Ru(cyclo-C(CHCH3)CHCHCHCH)* → Ru* + cyclo-C(CHCH3)CHCHCHCH* on Ru(10-11)
functional: rev-vdW-DF2
Ru-C distance in the transition state (breaking bond): 2.32 Å
magnitude of the transition state's imaginary frequency (rigid slab): 154 cm-1
net Bader charge on the adsorbate in the transition state: -0.60 e
zero-point correction to the forward barrier: -0.03 eV